Er2InNi2 in #65 by r²SCAN -> shear modulus μ 41.4 GPa, modulus of elasticity in tension 107 GPa, Poisson ratio (ν) 0.30, density ρ 9.62 g/cc, inverse volume compressibility 88.3 GPa, elastic anisotropy index Aᵁ 0.87
FeGaMgO4 in #74 by r²SCAN+U shifted to the HSE06 gap -> threshold energy for direct absorption of 1 per micrometer 3.93 eV, computed absorption onset energy minus bandgap 0.80 eV, threshold energy for direct absorption of 10 per micrometer 4.27 eV, 589 nm absorption coefficient due to k-conserving transitions 0.00 per μm, maximum theoretical PV efficiency for a 0.5-micrometer-thick absorber (direct absorption only) 0.4 %